Simulation summary

| Crystal | System | Theory | Remark | Result |
|---|---|---|---|---|
| amorphous InGaZnO₄ generated with a cooling rate of 3 K/ps | Ga atom (bonded to 4 O at 1.81 to 1.89 Å), no defects, quench #4 | r2SCAN | such values missed their lab check; a learned potential made the glass | ⁷¹Ga QCC (C_Q) 14.5 MHz; η_Q 0.87 |
| amorphous ZrF₄ (a-ZrF₄) | reaction Zr* + 4 F* + Hhfac(g) → Zr vacancy + ZrF3(hfac)(g) + HF(g) at a top Zr atom (originally bonded to 6 F), lateral cell area of 1.39 nm² | RPBE//r²SCAN+rVV10 | r2SCAN+rVV10 missed its lab check on which materials etch; one site of one small amorphous model | ΔE_rxn per atom removed (overall reaction) 1.57 eV |
| bulk SnO₂ (P42/mnm) in which Mo substitutes for 4.17 mol% of the Sn (dopant density 1.1×10²¹ cm⁻³) | periodic charge-neutral doping, pristine r2SCAN lattice constants, SOC not included | r2SCAN | not checked against measurements; dopant states pin the Fermi level, so the carrier count is an estimate | calculated mean energy of the majority-spin Mo d level in the gap (above the valence band edge) 1.27 eV; calculated bottom of the majority-spin Mo d level in the gap (above the valence band edge) 1.26 eV; calculated top of the majority-spin Mo d level in the gap (above the valence band edge) 1.27 eV; filling of the majority-spin Mo d level in the gap 100 %; share on Mo of the majority-spin Mo d level in the gap 76 % |
| H-passivated Si(100)-(2×1), each dimer atom bonded to one H | reaction Si-H* + Si(nPr)Cl3 → Si-Si(nPr)Cl2* + HCl (ligand exchange on a hydrogen-ended surface), 1.18 nm² slab cell | ωB97M-V//r²SCAN+rVV10 with a CCSD(T) cluster correction | not checked against measurements | energy of adsorption before reaction, with negative values for bound states -0.46 eV; ΔE_rxn from the separated reactants to the separated products 0.36 eV; reaction energy from separated reactants to adsorbed products, before desorption 0.15 eV; desorption energy of the gaseous product 0.21 eV |
| amorphous In-Ga-Zn-O (In:Ga:Zn = 2:1:2) | In atom (neighbours O at 2.14, 2.15, 2.17, 2.24 and 2.27 Å; nearest metal Zn at 3.13 Å; 4.27 Å from the defect) at interstitial H (charge 0; as H on metal; nearest metals Zn at 1.7 Å, Ga at 3.0 Å, Zn at 3.4 Å, In at 3.4 Å and In at 3.5 Å) | r2SCAN | a learned potential made the glass; the structure isn't a minimum in HSE06; this method's Ga and In couplings were 30 to 70% too small in two measured radicals; the isotropic part lacks core polarization; this form is never the stable one in HSE06 | isotropic hyperfine parameter a for In-115 -16.8 MHz; smallest-magnitude eigenvalue of the In-115 hyperfine matrix -14.0 MHz; principal hyperfine parameter A_ii of ¹¹⁵In (second largest in magnitude) -17.9 MHz; largest-magnitude principal value of the ¹¹⁵In hyperfine tensor -18.5 MHz |
| monoclinic ZrO₂ | N–H complex (N_{O}–Hᵢ), charge 0, on the O site with 3 Zr at 2.05 to 2.16 Å, atom: Zr with 6 O at 2.09 to 2.23 Å, 1 N at 2.13 Å and 1 H at 2.39 Å, 2.1 Å from the defect | r²SCAN ΔSCF | such values missed their lab check, which had only other elements | Zr 3d core-level binding energy shift from the defect-free crystal -0.24 eV; Zr 3d initial-state CLS vs. defect-free bulk -0.17 eV; screening contribution to the Zr 3d binding-energy shift with respect to the pristine crystal -0.07 eV |
| gaseous SiMe(OEt) | name: ethoxo(methyl)silicon | ωB97M-V//ωB97X-D3(BJ) | not checked against measurements | vertical ionization energy 8.30 eV; ionization energy (adiabatic) 7.83 eV |
| clean Pt(111) | MoO2Br2 adsorbed, lateral cell area: 1.07 nm² | transition-state theory on optB88-vdW//r²SCAN+rVV10 | not checked against measurements; its electronic state is in doubt; the adsorbed molecule has a nearly broken bond | activation energy of non-dissociative desorption at 250 °C (Arrhenius) 1.48 eV; lg(k_des/s⁻¹), molecular desorption, T = 150 °C -0.1; lg(k_des/s⁻¹), molecular desorption, T = 250 °C 3.3; lg(k_des/s⁻¹), molecular desorption, T = 350 °C 5.6; lg(k_des/s⁻¹), molecular desorption, T = 450 °C 7.2 |
| OH on clean β-Si₃N₄(0001) | 0.67 intact molecules per nm² | HSE06-D3//r²SCAN+rVV10 | not checked against measurements; the surface is metastable, as it has a lower form | ΔE_ads (negative means binding) -4.30 eV |
| gaseous SnH3(OMe) | name: trihydrido(methoxo)tin | ωB97X-D3(BJ) | - | ZPE 1.695 eV |
| the reaction cyclo[C(CH2CH3)CH2CH2CH2CH2CH2]* → cyclo[C(CH2CH3)CH2CH2CH2CH2CH]* + H* on Mo(111) | - | RPBE//rev-vdW-DF2 | not checked against measurements | reaction energy at infinite separation of the adsorbed species -0.29 eV |
| the reaction 3 Rh(C2H4)2Cp(g) + 8 SiH3Cl(g) → Rh3Si4(s) + 3 CpH(g) + 4 SiCl2(g) + 6 C2H4(g) + 21/2 H2(g) | - | rev-vdW-DF2 | this method missed its lab check, putting depositions too far uphill | reaction energy without zero-point or thermal corrections 0.54 eV; free energy of reaction, ΔG_r, at 200 °C and a partial pressure of 1 bar for each gas -7.99 eV; free energy of reaction, ΔG_r, at 300 °C and a partial pressure of 1 bar for each gas -9.62 eV; free energy of reaction, ΔG_r, at 400 °C and a partial pressure of 1 bar for each gas -11.25 eV |